F3Fe2O (space group Pmn2_1) by CHGNet 0.3.0 (machine-learned potential) (remark: not the ground state) -> mean atomic volume 12 Å³/atom
FeSi-type RuSi, P = 6 GPa by PET-OMat-S (machine-learned potential) -> mean atomic volume 13 Å³/atom